First-principles data

At the r²SCAN+rVV10 level, initially bare monoclinic HfO2(-111), after replacing 3.1 O per nm² by 2 Br each (1.31 nm² cell) (remark: from a provisional projection) shows an average Hf-O back-bond ICOHP before surface modification (bonds that stay intact, surface Hf that receives 1 added Br) of -4.43 eV and a final-state average ICOHP of the unbroken back bonds to O of surface Hf atoms having 1 added Br neighbors of -4.54 eV.
According to ωB97M-V/C-PCM//B3LYP-D4, the aqueous cleavage of the Si-N bond of Si(NH2)2F-N(SiH3)2 (a cluster model of silicon nitride) by water (helped by H3PO4) (3 further explicit waters, etchant at 1 mol/L, associative path) (remark: this method missed its lab check; in ωB97M-V/SMD it lies below a neighboring minimum, so is no barrier from that side) has a Gibbs free energy of the second transition state (H transfer) relative to the separated reactants at 25 °C of 7.7 kJ/mol and a relative Gibbs energy of TS5 (H transfer, 25 °C, separated reactants = 0) of -44.5 kJ/mol.
According to ωB97M-V//ωB97X-D3(BJ), gaseous ZrClBr (name: bromochlorozirconium) (remark: not a one-electron transition, so may not be a spectrum's first strong band) has a Zr 4d character of the orbital vacated on vertical ionization of 86 %, a Zr 5s character of the orbital vacated on vertical ionization of 6 %, a proportion of the orbital vacated on vertical ionisation lying outside the occupied shells of the free atoms of 6 % and an RMS radius of the orbital vacated by vertical ionization of 1.4 Å.
At the LAK ΔSCF on r²SCAN geometries level, a metal with a share of the trapped electrons at interstitial H (charge -1; with two electrons trapped on metals) in amorphous InGaZnO4 with a low mass density of 4.75 g cm⁻³ (remark: not checked against measurements; a learned potential made the glass; some sites may ionize in a larger cell; most sites include a lasting rearrangement of the glass; most sites are probably less stable than at charge +1) shows a 1σ spread of the Ga 2p core-level binding-energy shift over 5 sites where that atom is Ga of 0.24 eV.
At the r²SCAN+rVV10 level, NH2 on anatase TiO2(101) fluorinated to 5.2 nm⁻² terminal F plus 5.2 nm⁻² bridging F (intact molecule, surface coverage 0.86 nm^-2) shows a surface preparation energy (distortion to the adsorption geometry) of 0.85 eV, an E(adsorbate in adsorbed geometry) − E(relaxed free adsorbate) of 0.04 eV, an adsorbate-surface interaction energy E_int at the adsorbed geometry of -1.43 eV, a change in nonlocal dispersion energy on adsorption of -0.15 eV, a ZPE change on adsorption of 0.14 eV and an ω_max of the adsorbate (harmonic) of 3536 cm^-1.
At the HSE06 on r²SCAN geometries level, an In atom (bonded to 5 O at 2.05 to 2.17 Å) in amorphous 2:1:1 indium-gallium-zinc oxide (defect-free, melt-quenched sample 2) (remark: such values missed their lab check, which had only other elements; a learned potential made the glass; the sign means little, as η is near 1) shows a C_Q (e²qQ/h) of ¹¹⁵In of -181 MHz.
At the PBE0-D3(BJ) level, gaseous CH3NH2 shows a shortest C-H distance of 1.090 Å, a longest C-H bond length of 1.10 Å, a C-N bond distance of 1.45 Å and a N-H bond distance of 1.01 Å.
At the ωB97M-V/SMD//B3LYP-D4 with 12 explicit outer waters level, the aqueous species [Ir(NH3)4(H2O)2]^4+ (doublet state, octahedral geometry) shows a combined IAO charge of all outer-sphere H2O molecules of 1.44 e.
According to transition-state theory on rev-vdW-DF2//r²SCAN+rVV10, the reaction N-H* + MoO2Cl2 → N-MoO2Cl* + HCl at a full inhibitor layer of butyltrihydroxysilane (bound by Si(nBu)(OH)3 + NH2* → SiC4H11O3* + NH3; 3.4 per nm²), less one molecule per cell, on amorphous Si3N4 with 4.3 NH2 and 4.3 NH per nm² (1.16 nm² cell, gas at 10 Pa) (remark: not checked against measurements; an unconfirmed saddle; its edge-sharing tetrahedra may be unusually reactive; one patch of a glass that a learned potential made; the reference layer relaxed to a lower form; the separated products may be too high; the slab has a lower form; with estimated vibrations) has a log10 of the net rate per site in s⁻¹ at 250 °C, for this reaction in the absence of competing ones of 2.0, a log10 of the net rate per site in s⁻¹ at 400 °C, for this reaction in the absence of competing ones of 1.9 and a log10 of the net rate per site in s⁻¹ at 550 °C, for this reaction in the absence of competing ones of 1.9.
At the DFT (r2SCAN) level, a Ga atom (bonded to 4 O; 3.98 Å from the defect) at an O vacancy (charge +2; the missing O was bonded to 1 In, 1 Ga and 1 Zn; nearest metals In at 2.3 Å, Zn at 2.5 Å, Ga at 2.7 Å, In at 3.4 Å and In at 3.5 Å) in amorphous 1:1:4 indium-gallium-zinc oxide (remark: not checked against measurements; a learned potential made the glass; without the cell's charged background, about 0.2 eV higher per unit of positive charge; with the core hole its sign may differ) shows an initial-state gallium 1s core-electron binding energy minus its mean value in the film without defects of 0.42 eV and an initial-state ΔBE(Ga 1s) vs. the same atom without the defect of 0.00 eV.
According to ωB97X-D3(BJ), gaseous BO⁻ (singlet, anion of: boron monoxide) has a r(B-O) of 1.237 Å.
According to PBE0-D3(BJ)//ωB97X-D3(BJ), gaseous Ni(C2H4)(CO) (name: carbonyl(ethylene)nickel) (remark: not checked against measurements; the double hybrid and the other functionals disagree) has an IP_vert of 7.32 eV, an adiabatic ionization potential of 6.97 eV, an AEA of 0.50 eV and a negative-ion vertical detachment energy of 0.73 eV.